{"compound": "an SnS-type monolayer of SnSiSeTe (Si and Se above, Sn and Te below)", "system": "lowest form kept from a search in a 2×2 cell, on the polar form's lattice, space group P1", "method": "r2SCAN+rVV10", "remark": "not checked against measurements; the gap closes away from the polar form, so it's sensitive to the k-mesh; only roughly relaxed, and may have returned to the polar or another known form", "energy relative to the polar phase [meV per 4-atom cell]": -251.00}
{"compound": "one monolayer of Si2SSe in the SnS structure type, oriented with Si,S above and Si,Se below", "system": "in a form with the cell's two metals shifted opposite ways, on the polar form's lattice", "method": "r²SCAN", "remark": "not checked against measurements; the gap closes away from the polar form, so it's sensitive to the k-mesh; the gap closes, so it's sensitive to the k-mesh", "energy relative to the polar phase [meV per 4-atom cell]": 326.57}
{"compound": "an SnS-type monolayer of Sn2SeTe (Sn and Se above, Sn and Te below)", "system": "in a form with the polar displacement along the diagonal, on its own relaxed lattice", "method": "LDA", "remark": "not checked against measurements", "energy relative to the polar phase [meV per 4-atom cell]": 2.23}
{"compound": "one monolayer of Pb2STe in the SnS structure type, oriented with Pb,S above and Pb,Te below", "system": "in a form with the polar displacement turned along the zigzag axis, on the polar form's lattice", "method": "r2SCAN+rVV10", "remark": "not checked against measurements", "energy relative to the polar phase [meV per 4-atom cell]": 39.22}
{"compound": "1L SnSiSSe (SnS-type, top Si/Se, bottom Sn/S)", "system": "in a form with no polar shift, on the polar form's lattice", "method": "r²SCAN", "remark": "not checked against measurements; the gap closes away from the polar form, so it's sensitive to the k-mesh", "energy relative to the polar phase [meV per 4-atom cell]": 769.64}
{"compound": "monolayer of SnS-type PbSnS2 whose upper sublayer holds Sn and S and whose lower sublayer holds Pb and S", "system": "in a form with no polar shift, on the polar form's lattice", "method": "r²SCAN", "remark": "not checked against measurements", "energy relative to the polar phase [meV per 4-atom cell]": 59.90}